Calculated properties

| crystal | symmetry | functional | theoretical bandgap difference (lowest direct − fundamental, DD-RSH-CAM) [eV] |
|---|---|---|---|
| trigonal RbSr2NCl2 | P-3m1, #164 | DD-RSH-CAM with spin-orbit coupling | 0.29 |